1. In4Pt4Sc3 in #71: r²SCAN lightness (L*) 80, color coordinate a* 0.00, b* (CIELAB color) 9, CIELAB chroma 9
2. Al4Zn4Sr3 in #217: r²SCAN DOS at the Fermi level 0.40 per eV per atom
3. Nb2TaAs in #82: r²SCAN Im ε_inter at ħω = 3 eV 18, Im ε_inter at ħω = 5 eV 12
4. VPt6Ga in P4/mmm: r²SCAN Bader partial charge averaged over V sites 1.45 e, Bader partial charge averaged over Pt sites -0.40 e, Bader partial charge averaged over Ga sites 0.96 e
5. Sc2HfIr in Cmcm: r²SCAN DOS at the Fermi level (SOC included) 0.76 per eV per atom, E_coh (SOC) 5.68 eV per atom
6. Ga2AuPdLa in #129: r²SCAN distance between the nearest palladium and gallium atoms 2.52 Å, distance between the nearest gold and gallium atoms 2.55 Å, distance between the nearest lanthanum and gold atoms 3.35 Å
7. CuInZrTe2Se in Cmcm: r2SCAN+rVV10 distance between the nearest copper and selenium atoms 2.44 Å, distance between the nearest copper and tellurium atoms 2.58 Å, distance between the nearest zirconium and selenium atoms 2.74 Å, distance between the nearest indium and selenium atoms 3.19 Å
8. Sc4Rb2O7 in #162: r²SCAN modulus of elasticity in shear 51.7 GPa, elastic modulus (E) 134 GPa, Poisson ratio 0.29, density ρ 4.05 g/cm^3, inverse volume compressibility 107 GPa, A^U 0.47
9. weberite-type Na2Te2O7: r²SCAN enthalpy of formation -1.38 eV per atom
10. ReK4O4 in #12: r²SCAN Re-projected spin moment magnitude from a calculation with spin-orbit coupling 0.37 μB
11. TiSrGeO5 in #15: r²SCAN elastic constant C11 200 GPa, elastic constant C12 71.3 GPa, elastic constant C13 67.6 GPa, elastic constant C22 275 GPa, elastic constant C23 86.1 GPa, elastic constant C33 246 GPa
12. HfNbAs in Pnma: r²SCAN DOS at the Fermi level (SOC included) 0.45 per eV per atom